Calculated properties

Compound	Symmetry	System	Method	Remark	Result
cubic IrBaGe	P2_13	Ca-on-Ba substitution, 1 in 8	optPBE-vdW	-	DOS near EF (about ±0.4 eV) 0.584 states/eV per atom
Ti2Pd9Al	P4/mmm	Zn substituting for Al, 1 in 4	BEEF-vdW	-	DOS near EF (about ±0.4 eV) 0.502 states/eV per atom
orthorhombic AuV5	Cmmm	-	HSE06	-	DOS near EF (about ±0.4 eV) 0.668 states/eV per atom
trigonal GaRhMg	P31m	Cd-on-Mg substitution, 1 in 9	r²SCAN	-	DOS near EF (about ±0.4 eV) 0.360 states/eV per atom
Ba4Y4Sb3As	Amm2	-	r²SCAN	-	DOS near EF (about ±0.4 eV) 1.077 states/eV per atom; E_mix (ref. BaYAs and BaYSb, both I4/mmm) 9.530 meV per atom
tetragonal Sn4Zn3CaSr2	P-4m2	neutral vacant Sr site, 30-atom cell	r2SCAN+rVV10	-	DOS near EF (about ±0.4 eV) 0.330 states/eV per atom
orthorhombic Sn2Ca5Sb	Fmmm	In-on-Sn substitution, 1 in 8	HSE06	-	DOS near EF (about ±0.4 eV) 0.286 states/eV per atom
A15 Mo3Si	Pm-3n	Pb-on-Mo substitution, 1 in 24	r²SCAN	doubtful: the average over energy may be far from the value at the Fermi level itself, and can even change the other way	DOS near EF (about ±0.4 eV) 0.511 states/eV per atom